| crystal | symmetry | theory | minimum first-shell coordination distance d_min of Ga [Å] | maximum first-shell bond length around gallium [Å] |
|---|---|---|---|---|
| In3Ga3N4As2 | Cm | DFT-PBEsol | 1.932 | 2.341 |
| AlGaNP | Pm | DFT-PBE | 1.991 | 2.366 |